compound  case  theory  smallest distance between an sulfur atom and any molybdenum atom [Å]  shortest S-S contact [Å]  Bader charge of the S solute [e]  normal expansion relative to the clean grain boundary [Å]
S solute at the bcc Mo Σ7 (321)[-111] STGB  interstitial dopant, areal concentration 5.38×10¹⁸ m⁻²  r2SCAN meta-GGA  2.35  2.73  -1.06  0.50